DFT results

amorphous form of InGaZnO$_{4}$, O atom (bonded to 2 In, 1 Ga and 1 Zn; to 2 In and 1 Ga without the defect; 3.44 Å from the defect) at an O vacancy (charge 0; the missing O was bonded to 3 In and 1 Ga; nearest metals In at 1.5 Å, In at 2.1 Å, Ga at 2.5 Å, In at 2.8 Å and Ga at 3.5 Å) by DFT-r2SCAN (remark: not checked against measurements; a learned potential made the glass; with the core hole its sign may differ) → initial-state O 1s core-level shift (CLS) from the mean O binding energy in the defect-free film -0.12 eV, O 1s binding energy shift in the initial-state approximation, relative to the same atom without the defect 0.23 eV